Simulation summary

Task: estimate the rev-vdW-DF2 result for AlH(N(CH₃)₃)* → AlH* + N(CH₃)₃* on the Rh(111) surface (remark: this method puts whole depositions too far uphill).
Answer: ΔE_rxn (species adsorbed separately) 0.39 eV

Task: estimate the CCSD(T)//ωB97X-D3(BJ) result for the gas-phase silylation SiH2Cl2 + SiHCl3 → SiH2ClSiCl3 + HCl (remark: not checked against measurements).
Answer: heat of reaction ΔH at 298 K 97.5 kJ/mol

Q: What does DFT (r2SCAN) give for a Si dangling bond (backed by two N and one O) with added O near the interface of Si4O5N2 on Si(001) (1.9 Å into the amorphous Si4O5N2 from interface 1) (remark: one site in one model; shallow levels aren't counted; a lower structure may be missing; the passivant also bonds to other atoms)?
A: The stable defect charge state q from VBM to CBM of Si is -1 e.

Task: estimate the ωB97M-V/SMD//B3LYP-D4 with 12 explicit outer waters and a learned potential's vibrations result for the aqueous conversion of [Cu(C7H3NO4)(H2O)2]⁻ (tetrahedral, singlet, ligand bound by 1 carboxyl O and 1 ring N) to [Cu(C7H3NO4)(H2O)]⁻ (square planar, singlet, ligand bound by 2 carboxyl O and 1 ring N) (balanced by liquid water; ligand, in any protonation state: dipicolinate) (remark: not checked against measurements; unsure by about 10 kJ/mol).
Answer: standard-state Gibbs free energy change (25 °C) 16.0 kJ/mol